DFT results

Calculations on Si on Ga's site in β-Ga2O3 (space group C2/m) (tetrahedral Ga site, charge +1, no free-carrier scattering, 1e20 defects/cm³, averaged over directions) with r2SCAN + T-matrix and Boltzmann transport (remark: this method missed its lab check on dopants that give free carriers; the defect's scattering is probably a little low) yield a lattice thermal conductivity at 300 K (with only the defect's force-constant change) of 16.8 W/(m K). With CCSD(T) with measured sublimation enthalpies and rev-vdW-DF2's formation energy of the solid, we obtain for the reaction Ti(CH3)Cl3(g) + Al(CH3)3(g) → TiAl(s) + 1/2 C2H6(g) + 3 CH3Cl(g) a reaction enthalpy at 298 K of 3.02 eV. Calculations on an O atom (bonded to H and C) of gaseous 2-dimethylaminoethanol (Hdmae) (isolated molecule) with r2SCAN on r2SCAN+rVV10 geometries yield a Bader charge of O (ground state) of -1.16 e and a Bader charge of O (with the core hole, counting its charge) of -0.72 e. Calculations on a threefold-coordinated N with a dangling bond (bonded to two Si and one Ga) near Si₃N₄/GaN interfaces on polar GaN faces (1.1 Å into the amorphous Si3N4 from interface 1, the Ga face, (0001), of GaN against Si3N4, total charge 0, reaction: N• + H2 → N-H + H) with LC-ωPBE + transition-state theory with a kT/h prefactor (remark: one path at one site in one model; the released atom ends up bonded, not free; an end point may not be fully relaxed; more than one step, with one saddle converged; not checked against measurements) yield a log10 of the zero-point-corrected forward rate per second (at 125 °C) of 10.9 and a log10 of the zero-point-corrected forward rate per second (at 400 °C) of 12.0. Calculations on the aqueous conversion of [In(H2P2O7)(H2O)5]⁺ (octahedral, singlet, ligand bound by 1 phosphoryl O, protonated at phosphoryl O ×2) to [In(H2P2O7)(H2O)4]⁺ (octahedral, singlet, ligand bound by 2 phosphoryl O, protonated at phosphoryl O ×2) (balanced by liquid water; ligand, in any protonation state: pyrophosphate) with LC-ωPBE-D3(BJ)/SMD//B3LYP-D4 with no outer waters (remark: not checked against measurements) yield a standard Gibbs energy change at 25 °C of -9.0 kJ/mol. With ωB97M-V/SMD//B3LYP-D4, we obtain for the aqueous cleavage of the Si-N bond of Si(OH)3-NHSiH3 (a cluster model of silicon nitride) by NH2OH (by its O) (3 further explicit waters, etchant at 1 mol/L, associative path) (remark: this method missed its lab check; ωB97M-V's Si-N barriers are far below those from measured etch rates) a Gibbs energy barrier at 25 °C (largest rise from the reactants or any minimum reached first) of 80.9 kJ/mol, a log10 of the Eyring rate per bond in s⁻¹ (25 °C, 1 mol/L of etchant) of -1.4 and a log10 of the second-order Eyring rate constant per bond in L mol⁻¹ s⁻¹ (25 °C, dilute limit) of -1.4. Calculations on the gas-phase dissociation SnMe3Br → SnMe2Br + CH3 with B2GP-PLYP-D3(BJ)//ωB97X-D3(BJ) (remark: not checked against measurements) yield a bond dissociation energy at 0 K of 2.86 eV. Calculations on an O atom (bonded to 2 In and 1 Ga; 2.67 Å from the defect) at an O vacancy (charge +2; the missing O was bonded to 2 In, 1 Ga and 1 Zn; nearest metals Zn at 1.9 Å, Ga at 2.0 Å, In at 2.4 Å, In at 2.6 Å and Ga at 3.3 Å) in amorphous In-Ga-Zn oxide (In:Ga:Zn = 2:1:2) with LAK on r2SCAN geometries (remark: such values missed their lab check; a learned potential made the glass) yield a quadrupole coupling C_Q of ¹⁷O of 6.45 MHz. Calculations on CHC* → CH* + C* on Si-terminated PtSi(011) (b < a < c setting) with RPBE//rev-vdW-DF2 (remark: not checked against measurements; the surface itself rearranges) yield a reaction energy (each species adsorbed separately) of 2.15 eV. With B2GP-PLYP-D3(BJ)//ωB97X-D3(BJ), we obtain for the gas-phase dissociation PdCp(NH2) → Pd(NH2) + Cp (remark: not checked against measurements) a bond dissociation energy at 0 K of 2.61 eV. With r2SCAN with HSE06 band edges, we obtain for a manganese interstitial defect (Mnᵢ) in rhombohedral indium gallium zinc oxide (ZnInGaO₄) (space group No. 160) (remark: a lower state may be missing; an unsure finite-size correction; the guest may have taken a host atom's site) a zero phonon line (hole capture at charge +2) of 1.86 eV and a relaxation energy (hole capture at charge +2) of 1.71 eV. Calculations on the gas-phase protolysis RhH(CO)4 + HCl → RhCl(CO)4 + H2 with PW6B95-D3(BJ)//ωB97X-D3(BJ) (remark: the same calculation in ωB97M-V missed its lab check on transition metals' reaction enthalpies) yield a reaction enthalpy at 298 K of 1.6 kJ/mol. Calculations on the gas-phase reaction CH3C(CH2)CH3 → CH3C(CH2)CH2 + H with optB88-vdW//PBE0-D3(BJ) yield a reaction enthalpy at 298 K of 360.2 kJ/mol. Calculations on Cu(CH3C(O)CHC(CH2)O) adsorbed on Al-terminated θ-CuAl2(001) with rev-vdW-DF2 (remark: this method missed its lab check) yield a formation energy (against Cu(s), CH4(g), H2O(g) and H2(g)) of 3.77 eV. Calculations on an isolated pair of neutral K and Pt atoms (lowest electronic state found, relative to the separate atoms) with scalar-relativistic LDA (remark: not checked against measurements) yield an interaction energy (0.7 Å apart) of 651.3 eV, an interaction energy (0.8 Å apart) of 383.4 eV and an interaction energy (0.9 Å apart) of 230.0 eV. Calculations on an isolated pair of neutral Ca and W atoms (lowest electronic state found) with scalar-relativistic r2SCAN yield a highest occupied orbital energy (0.3 Å apart) of -5.90 eV, a highest occupied orbital energy (0.35 Å apart) of -6.66 eV, a highest occupied orbital energy (0.4 Å apart) of -6.40 eV, a highest occupied orbital energy (0.45 Å apart) of -6.34 eV, a highest occupied orbital energy (0.5 Å apart) of -6.38 eV and a highest occupied orbital energy (0.6 Å apart) of -6.48 eV. Calculations on an O atom (bonded to 2 In and 2 Zn; 2.99 Å from the defect) at an O vacancy holding one H (charge +1; as H on metal; the missing O was bonded to 1 In, 1 Ga and 2 Zn; nearest metals Ga at 1.8 Å, Zn at 2.0 Å, Zn at 2.4 Å, In at 2.6 Å and Zn at 3.5 Å) in a-InGaZnO (In:Ga:Zn = 2:1:3) with HSE06 on r2SCAN geometries (remark: such values missed their lab check; a learned potential made the glass) yield a quadrupole coupling C_Q of ¹⁷O of 5.85 MHz. Calculations on a surface Ru atom (bonded to H, 6 Al and 4 Ru, and to Si of the adsorbate; 0.1 Å above the adsorbate-free surface's top heavy atom; one of 2 alike) beside reacted SiH3 (split into SiH (on Ru) and 2 × H (on Ru)) on bare RuAl(110) (coverage 1.00 per nm²) with r2SCAN ΔSCF on r2SCAN+rVV10 geometries (remark: its lab check passed, but had no case like this; other products may be lower) yield a core-level Ru 3d5/2 binding-energy shift (relative to the substrate's own line) of 0.40 eV, an initial-state part of the Ru 3d5/2 shift (relative to the substrate's own line) of 0.30 eV and a final-state (screening) part of the Ru 3d5/2 shift (relative to the substrate's own line) of 0.10 eV. Calculations on a hydrogen interstitial defect complexed with an oxygen interstitial (Hᵢ–Oᵢ) in polar orthorhombic hafnium oxide (space group No. 29) (charge 0, spin 1/2, about C1 symmetry) with HSE06 (remark: this charge is never the stable one; the electron may be partly the host's own) yield a net spin on all the H atoms of 0.00 electrons, a net spin on all the Hf atoms of -0.03 electrons and a net spin on all the O atoms of 1.02 electrons. With ωB97M-V/SMD//B3LYP-D4 with no outer waters, we obtain for [Cu(C₂H₃O₃)(H₂O)₄]+ (solvent: water) (octahedral, doublet, ligand bound by 1 alcohol OH and 1 carboxyl O, protonated at coordinated alcohol O; ligand, in any protonation state: glycolate) a Wiberg bond order from Cu to the ligand's carboxyl O of 0.26, a Wiberg bond order from Cu to the ligand's alcohol OH of 0.15, a lowest Wiberg bond order from Cu to water of 0.07 and a highest Wiberg bond order from Cu to water of 0.17. With RPBE//r2SCAN+rVV10, we obtain for the removal of one surface atom as Al(g) on Al(110) surface carrying 6.7 adsorbed nitrogen atoms per nm², with no termination before adsorption (0.90 nm² cell) (remark: not checked against measurements; a rebuilt layer, which a real surface needn't reach; an upper bound) a removal energy (at the easiest site found, with any ligands taken from the surface) of 3.51 eV. With optB88-vdW//r2SCAN+rVV10, we obtain for the reaction MoCl5 → MoCl4* + Cl* at a full inhibitor layer of hexafluoroacetylacetone (enol) (bound by Hhfac → C5HO2F6* + ½ H2; 2.6 per nm²), less one molecule per cell, on clean Mo(110) surface (1.54 nm² cell) (remark: not checked against measurements; other bonds change too) a reaction energy (from the separated reactants to the adsorbed products) of -4.86 eV. Calculations on the sodium–yttrium neutral-atom pair in isolation (lowest electronic state found, relative to the separate atoms) with scalar-relativistic MP2 (remark: not checked against measurements) yield an interaction energy (2.2 Å apart) of 2.023 eV, an interaction energy (2.4 Å apart) of 1.306 eV, an interaction energy (2.6 Å apart) of 0.900 eV, an interaction energy (2.8 Å apart) of 0.340 eV and an interaction energy (3 Å apart) of 0.081 eV. Calculations on an ordered monolayer of the phosphonic acid C18H39O3P (R-PO(OH)2 → RPO3H* + H*, R = octadecyl, H* on a surface anion) on bare rutile SnO2(110) (3.11 molecules per nm², 2 per cell) with rev-vdW-DF2 (remark: this kind of calculation missed its lab check; sensitive to the slab's thickness; a proton has passed between the heads, so the equation gives their average form) yield a monolayer thickness (from the uncoated surface's top atom to the molecules', not counting H) of 14.5 Å. Calculations on a Cl atom (bonded to In, and to Al of the surface; one of 2 alike) of intact adsorbed InCl3 on pristine NiAl(110) (coverage 1.08 per nm²) with r2SCAN+rVV10 yield a bond length Cl-In of 2.64 Å, a bond length Cl-Al (to the surface) of 2.32 Å and a height above the adsorbate-free surface's top heavy atom of 2.5 Å. With optB88-vdW//PBE0-D3(BJ), we obtain for the gas-phase reaction SiCl3N(CH3)2 → SiCl3N(CH2)(CH3) + H (remark: not checked against measurements) a reaction enthalpy at 298 K of 381.5 kJ/mol. With r2SCAN-D4//ωB97X-D3(BJ), we obtain for gaseous SO(OH)2 (name: sulfurous acid) (remark: not checked against measurements) an adiabatic electron affinity (the anion is in loosely held pieces) of 2.00 eV and an anion vertical detachment energy (the anion is in loosely held pieces) of 2.20 eV. Calculations on nitrogen atoms randomly occupying carbon lattice sites in cubic tantalum carbide (TaC) (space group No. 225) (5.8 per 100 lattice sites, or 12% of the C sites) with PBEsol yield a density of 14.7 g/cm³ and a volume change from the perfect crystal with as many sites (uncertain by 0.5 points or more) of -0.4 %. With PBE0-D3(BJ)//ωB97X-D3(BJ), we obtain for the gas-phase dissociative electron attachment e⁻ + Fe(PF3)3 → Fe(PF3)2 + PF3⁻ (remark: not checked against measurements) a thermochemical threshold energy at 0 K of 1.85 eV. With HSE06, we obtain for Mn-doped polar orthorhombic Hf₀.₅Zr₀.₅O₂ (Pca2₁) with Mn on 9.38% of cation sites and charge-compensating vacancies on 4.69% of O sites (stress-free, one quasi-random Zr15Hf14Mn3O61 cell, single domain, axis 1 the long one and 3 along the polarization as counted from fluorite) (remark: not checked against measurements) a piezoelectric constant d33 of -1.4 pm/V, a piezoelectric constant d31 of 1.3 pm/V, a piezoelectric constant d32 of -3.0 pm/V, a piezoelectric constant d15 of 2.4 pm/V, a piezoelectric constant d24 of 11.9 pm/V and a piezoelectric constant d33,f of a clamped film (along c) of -2.02 pm/V. With CCSD(T)//ωB97X-D3(BJ), we obtain for the gas-phase dissociative ionization e⁻ + GaMe2(nPr) → GaMe(nPr)⁺ + CH3 + 2 e⁻ (remark: not checked against measurements) a thermochemical threshold energy at 0 K of 9.05 eV. Calculations on the etch step (*GeH)(*Si)2Si(OH) + H2O(g) → (*Si)2Si(OH)2 + *GeH2 (H2O breaking the Si-Ge dimer bond) on Si0.5Ge0.5(100)-(2×1), with one H on each dimer atom (at the Si that starts bonded to O at 1.66, Si at 2.35, Si at 2.36 and Ge at 2.47 Å, whose 2.47 Å bond breaks, 1.22 nm² cell) with HSE06-D3(BJ)//r2SCAN+rVV10 (remark: its k-points omit Γ, so the gap may be too wide; one random arrangement of the alloy) yield a calculated gap of the thin slab with its surface states (before the step) of 2.01 eV, a highest occupied level of the slab (before the step, relative to vacuum) of -5.20 eV, a lowest unoccupied level of the slab (before the step, relative to vacuum) of -3.19 eV, a calculated gap of the thin slab with its surface states (at the transition state) of 2.01 eV and a calculated gap of the thin slab with its surface states (with the products adsorbed) of 2.11 eV.